| Crystal | Case | Method | Remark | ¹¹⁵In Fermi contact hyperfine coupling [MHz] | ¹¹⁵In A-tensor principal value (smallest by absolute value) [MHz] | ¹¹⁵In hyperfine coupling tensor principal component (intermediate in magnitude) [MHz] | Strongest principal hyperfine coupling to the indium-115 nucleus [MHz] |
|---|---|---|---|---|---|---|---|
| a-InGaZnO4 model prepared by cooling at 3 K/ps | In atom (neighbours O at 2.06, 2.13, 2.14, 2.14 and 2.31 Å; nearest metal Zn at 2.96 Å; 2.16 Å from the defect) at an O vacancy (charge +1; the missing O was bonded to 3 In; nearest metals In at 2.1 Å, In at 2.2 Å, In at 2.3 Å, Zn at 2.9 Å and Ga at 3.4 Å) | DFT-r2SCAN | not checked against measurements; a learned potential made the glass; this method's Ga and In couplings were 30 to 70% too small in two measured radicals; the isotropic part lacks core polarization; this form is never the stable one in HSE06 | 674 | 641 | 643 | 736 |